DFT results

O-deficient, Be-doped monoclinic Hf0.5Zr0.5O2 (P21/c), 3.12% of cation sites holding Be and 1.56% of O sites empty for charge neutrality, lattice-matched to the polar phase's (111) plane under -2% biaxial strain, own minimum-energy orientation, cation disorder from a single Zr16Hf15BeO63 SQS by r2SCAN+rVV10 (remark: the monoclinic phase is strongly distorted) -> mean interatomic distance from O to its bonded neighbors 2.094 Å